r2SCAN meta-GGA gives Gd3NiPdAgIn3 (space group P-6, no. 174) a resistivity times mean free path along worst axis of 28.4 ×10⁻¹⁶ Ω m² and a spin polarisation of current of -10 %.